{"compound": "polar orthorhombic (Pca21) ZrO2 with Ga on 6.25% of the cation sites and compensating vacancies on 1.56% of the O sites", "system": "clamped to the polar phase's (111) plane at +1% biaxial strain, in its own lowest orientation, one quasi-random Zr30Ga2O63 cell", "method": "r2SCAN", "remark": "not checked against measurements", "calculated band gap (counting any defect levels) [eV]": 4.01}